At the optB88-vdW on rev-vdW-DF2 geometries level, an ordered monolayer of the aminosilane C14H16F17NSi (O-H* + R-SiMe2(NMe2) → O-SiMe2R* + HNMe2, R = 1H,1H,2H,2H-perfluorodecyl) on (0001) face of α-quartz (SiO₂) carrying 9.7 geminal silanol groups per square nanometre (1.95 molecules/nm², 2 per cell) (remark: this kind of calculation missed its lab check; such changes were mostly too negative) shows a surface-dipole contribution to the work function change on coating (vacuum-level step, no band bending) of -0.22 eV. According to BEEF-vdW on rev-vdW-DF2 geometries, an ordered monolayer of the phosphonic acid C10H6F17O3P (R-PO(OH)2 → RPO3H* + ½ H2, R = 1H,1H,2H,2H-perfluorodecyl) on clean TiN(100) surface (3.74 molecules/nm², 2 per cell) (remark: this kind of calculation missed its lab check; such changes were mostly too negative) has an overlayer-induced change in work function ΔW of 1.83 eV. At the r²SCAN+rVV10 on rev-vdW-DF2 geometries level, an ordered monolayer of the phosphonic acid C4H11O3P (R-PO(OH)2 → RPO3* + H2, R = butyl) on bare Cu(100) substrate (3.94 molecules/nm², 1 per cell) (remark: this kind of calculation missed its lab check; such changes were mostly too negative) shows an overlayer-induced change in work function ΔW of -0.02 eV. According to rev-vdW-DF2, an ordered monolayer of the alkyne C20H38 (Ge-H* + R-C≡CH → Ge-CH=CHR*, R = octadecyl) on Ge(100)-(2×1):H with one H per dimer Ge (3.13 molecules/nm², 1 per cell) (remark: this kind of calculation missed its lab check; such changes were mostly too negative) has a surface-dipole contribution to the work function change on coating (vacuum-level step, no band bending) of -0.77 eV. According to rev-vdW-DF2, an ordered monolayer of the thiol C8H18S (R-SH → RS* + ½ H2, R = octyl) on bare Co(0001) substrate (5.44 molecules/nm², 2 per cell) (remark: this kind of calculation missed its lab check; such changes were mostly too negative) has an overlayer-induced change in work function ΔW of -1.73 eV. According to rev-vdW-DF2, an ordered monolayer of the thiol C2H6S (R-SH → RS* + H*, R = ethyl, H* on a surface anion) on adsorbate-free α-Al₂O₃(0001) (3.41 molecules/nm², 2 per cell) (remark: this kind of calculation missed its lab check; such changes were mostly too negative) has a surface-dipole contribution to the work function change on coating (vacuum-level step, no band bending) of 1.10 eV. According to BEEF-vdW on rev-vdW-DF2 geometries, an ordered monolayer of the phosphonic acid C6H6F9O3P (R-PO(OH)2 → RPO3H* + H*, R = 1H,1H,2H,2H-perfluorohexyl, H* on a surface anion) on clean (1̄11) surface of monoclinic HfO₂ (3.44 molecules/nm², 3 per cell) (remark: this kind of calculation missed its lab check; such changes were mostly too negative) has a surface-dipole contribution to the work function change on coating (vacuum-level step, no band bending) of 0.18 eV. At the rev-vdW-DF2 level, an ordered monolayer of the phosphonic acid C12H24F3O3P (R-PO(OH)2 → RPO3H* + ½ H2, R = 12,12,12-trifluorododecyl) on bare Ru(0001) (3.17 molecules per nm², 1 per cell) (remark: this kind of calculation missed its lab check; such changes were mostly too negative) shows an overlayer-induced change in work function ΔW of -1.58 eV.